First-principles data

formula & case & functional & remark & product-state bond length of the newly formed Si–Ge bond [Å] & product-state bond length of the newly formed H–Ge bond [Å] \\
\hline
adsorbate-free Si(001)-(2×1) & reaction SiH3CH3(g) → SiH2CH3* + H* (dissociative adsorption) at neighbouring atoms of two dimers in one row (bare Ge and bare Ge), cell cross-section 2.36 nm² parallel to the surface & r²SCAN+rVV10 & a state with two lone dangling bonds may have a lower, spin-polarized form & 2.37 & 1.53 \\